[r2SCAN] CuAu6In in Amm2: Re(ε) at 633 nm = -11, imaginary part of the relative permittivity at 633 nm = 7.5
[r2SCAN] orthorhombic Ag2OF in Imma: occupation n_4d per Ag atom = 9.6, silver 4d band centre (filled states only, Fermi level at zero) = -3.08 eV, occupation n_2p per O atom = 5.0, oxygen 2p band centre (filled states only, Fermi level at zero) = -3.68 eV, occupation n_2p per F atom = 5.7, fluorine 2p band centre (filled states only, Fermi level at zero) = -4.49 eV
[r2SCAN+rVV10 shifted to the HSE06 gap] monoclinic SnZnAg2TeS3 in Cm: theoretical offset of the absorption onset above the band gap = 0.08 eV, energy at which direct absorption first reaches 10 per micrometre = 2.40 eV, direct absorption coefficient at 589 nm = 7.4 per μm, limiting efficiency of a 0.5-micrometre-thick solar cell based on the direct absorption spectrum = 26.4 %
[r2SCAN+U] ZnMnSiO5 in P-1: energy separation to the next valence band of the same spin = 0.03 eV
[r2SCAN] orthorhombic lithium strontium germanide (LiSrGe2) in Pnma: D(EF) = 0.25 per eV per atom
[HSE06] CaLaF5 in C2/c: theoretical energy band gap = 9.03 eV
[r2SCAN] cubic V3Ir4Al8 intermetallic in Pm-3m: elastic tensor component C11 = 256 GPa, elastic tensor component C12 = 139 GPa, elastic tensor component C44 = 134 GPa
[r2SCAN] monoclinic BaCm2F8 in C2/m: hole effective mass at 3 degrees from the crystallographic a direction = 11 mₑ
[r2SCAN] tetragonal MnNiZn6 intermetallic in P4/mmm: shortest Zn–Zn bond length = 2.59 Å, nearest-neighbour bond length d(Ni–Zn) = 2.62 Å, nearest-neighbour bond length d(Mn–Zn) = 2.66 Å
[r2SCAN+rVV10] tetragonal NbCs2I4Br2 in I4/mmm: principal EFG component Vzz at the Cs site = -1.87 ×10²¹ V/m², EFG asymmetry parameter η at the Cs site = 0.00, size of the Cs NMR quadrupolar coupling CQ = 0.155 MHz, frequency of the uppermost Cs NQR line = 0.033 MHz, principal EFG component Vzz at the Nb site = 7.07 ×10²¹ V/m², EFG asymmetry parameter η at the Nb site = 0.00
[r2SCAN] tetragonal Mn2FeRh3 intermetallic in P4/mmm: ρλ along the worst axis = 14.7 ×10⁻¹⁶ Ω m², transport spin polarization Pt = 48 %
[r2SCAN] tetragonal LaIrAl5 intermetallic in P4/mmm: formation energy = -0.62 eV atom⁻¹